Calculated properties

* Ca$_2$LaInSi (I4mm, No. 107), under biaxial strain of -1.5% in the (001) plane: PBEsol volume 27.8 Å³/atom
* BSiAsN$_4$ (R3, No. 146): HSE06 volume 12.8 Å³/atom
* AgHoO$_2$ (R-3m, No. 166): r²SCAN (remark: not the ground state) volume 14.2 Å³/atom
* Co2CuIn2 (I4/mmm), +2.4% uniaxial strain along [100]: PET-OMat-S (machine-learned potential) volume 15.3 Å³/atom
* MoPt$_2$S$_6$ (C2/m, No. 12): r²SCAN+rVV10 volume 19.1 Å³/atom
* Nb$_4$W$_2$CoCu (R-3m, No. 166): SevenNet-0 (machine-learned potential) volume 15.9 Å³/atom
* TaIr$_2$Co (Ama2, No. 40): rMS-RPBEl volume 13.8 Å³/atom
* PuGa2 (P6/mmm): PBEsol volume 19.2 Å³/atom
* MgLaCu (C2/m, No. 12), P = 2 GPa: PET-OMAD-S (machine-learned potential) volume 22.6 Å³/atom
* Nb$_4$Pd$_4$Si$_3$Ge (Pm, No. 6), under uniaxial strain of -2.4% in the [010] direction: PBEsol volume 14.9 Å³/atom
* tetrachlorosilane (SiCl$_4$) (I-43m, No. 217): r²SCAN+D3(BJ) volume 32.8 Å³/atom
* Sn$_6$S$_5$ (C2/m, No. 12), under uniaxial strain of -1.6% in the [001] direction: CHGNet 0.3.0 (machine-learned potential) (remark: doubtful: it relaxed to a cell whose proportions differ from the given one's by over 8%) volume 26.0 Å³/atom